First-principles data

When SrMg9Au2 (I41/amd) is calculated with r²SCAN, the mean Bader charge (Mg) is 0.86 e.

We ran r2SCAN+U+rVV10 on CuNpBr6 (C2) and found that its mean Bader charge (Cu) is 0.76 e, its mean Bader charge (Np) is 2.12 e and its mean Bader charge (Br) is -0.48 e.

We ran r²SCAN on SrNiN (P4/mmm) and found that its mean Bader charge (Sr) is 1.42 e, its mean Bader charge (Ni) is 0.04 e and its mean Bader charge (N) is -1.46 e.

When Tl3Cd2NpSe6 (C2/m) is calculated with r2SCAN+rVV10, the mean Bader charge (Tl) is 0.56 e, the mean Bader charge (Cd) is 0.88 e, the mean Bader charge (Np) is 1.87 e and the mean Bader charge (Se) is -0.88 e.

We ran r2SCAN+U+rVV10 on Fe(O2)F2 (P-1) and found that its mean Bader charge (Fe) is 1.60 e, its mean Bader charge (O) is -0.01 e and its mean Bader charge (F) is -0.79 e.

When Ce5Sb3 (P63/mcm) is calculated with r2SCAN+rVV10, the mean Bader charge (Ce) is 1.07 e and the mean Bader charge (Sb) is -1.71 e.

We ran r2SCAN+rVV10 on Na3Bi2USe6 (C2/m) and found that its mean Bader charge (Na) is 0.86 e, its mean Bader charge (Bi) is 1.17 e, its mean Bader charge (U) is 1.84 e and its mean Bader charge (Se) is -1.13 e.

When C18H14Te (C2/c) is calculated with r2SCAN+rVV10, the mean Bader charge (C) is -0.07 e and the mean Bader charge (H) is 0.03 e.

When Rb2MgPaS4 (P2/m) is calculated with r2SCAN+rVV10, the mean Bader charge (Rb) is 0.79 e, the mean Bader charge (Mg) is 1.71 e, the mean Bader charge (Pa) is 2.24 e and the mean Bader charge (S) is -1.39 e.

When U2H2IBr3 (P3m1) is calculated with r2SCAN+rVV10, the mean Bader charge (U) is 1.88 e, the mean Bader charge (H) is -0.61 e, the mean Bader charge (I) is -0.57 e and the mean Bader charge (Br) is -0.66 e.

When Tl3Sc3NpSe8 (R-3m) is calculated with r2SCAN+rVV10, the mean Bader charge (Tl) is 0.59 e, the mean Bader charge (Sc) is 1.80 e, the mean Bader charge (Np) is 1.87 e and the mean Bader charge (Se) is -1.13 e.

When Sr3ZnBi (C2/m) is calculated with r2SCAN+rVV10, the mean Bader charge (Sr) is 1.14 e, the mean Bader charge (Zn) is -1.37 e and the mean Bader charge (Bi) is -2.06 e.

When Na4UPu3S8 (R-3m) is calculated with r²SCAN, the mean Bader charge (Na) is 0.87 e, the mean Bader charge (U) is 1.99 e, the mean Bader charge (Pu) is 1.78 e and the mean Bader charge (S) is -1.35 e.

We ran r2SCAN+U+rVV10 on Co3TeO8 (C2/m) and found that its mean Bader charge (Co) is 1.56 e, its mean Bader charge (Te) is 3.31 e and its mean Bader charge (O) is -1.00 e.

When Ca2BiZrO6 (R3) is calculated with r²SCAN, the mean Bader charge (Ca) is 1.60 e, the mean Bader charge (Bi) is 2.16 e, the mean Bader charge (Zr) is 2.63 e and the mean Bader charge (O) is -1.33 e.

When CePuAs2 (P4/mmm) is calculated with r2SCAN+rVV10, the mean Bader charge (Ce) is 1.63 e, the mean Bader charge (Pu) is 1.55 e and the mean Bader charge (As) is -1.59 e.